DFT results

At the transition-state theory on r2SCAN+rVV10 with PBEsol's prefactor level, a single molybdenum adatom at a close-packed step of Nb(110) (remark: this method missed its lab check on barriers; the adatom is metastable, as it's lower once it enters or rearranges the surface; the slab's magnetism may be an artefact) shows a rate per path of hopping along the step's foot (25 °C) of 1.1e+06 s⁻¹, a rate per path of hopping along the step's foot (100 °C) of 2.1e+07 s⁻¹, a rate per path of hopping along the step's foot (250 °C) of 5.5e+08 s⁻¹ and a rate per path of hopping along the step's foot (400 °C) of 3.4e+09 s⁻¹.